DFT results

Compound	Symmetry	Functional	Result
BaIn2Te4	Cccm	the study of doping limits (r²SCAN+rVV10, against HSE06's band edges)	p-type doping limit above the valence-band top 0.33 eV; n-type doping limit below the conduction-band bottom -0.40 eV
Sr2CeO4 (distrontium cerate)	Pbam	the study of doping limits (r²SCAN, against HSE06's band edges)	p-type doping limit above the valence-band top 1.19 eV; n-type doping limit below the conduction-band bottom 0.00 eV
ordered Mg0.75Hg0.25Te	P-43m	the study of doping limits (r²SCAN+rVV10, against HSE06's band edges)	p-type doping limit above the valence-band top 0.55 eV; n-type doping limit below the conduction-band bottom 0.39 eV; lower doping limit 0.39 eV
double perovskite NaBa2IO6	-	the study of doping limits (r²SCAN+rVV10, against HSE06's band edges)	p-type doping limit above the valence-band top 0.65 eV
2H-silicon carbide	-	the study of doping limits (r²SCAN, against HSE06's band edges)	p-type doping limit above the valence-band top -0.64 eV; n-type doping limit below the conduction-band bottom -1.16 eV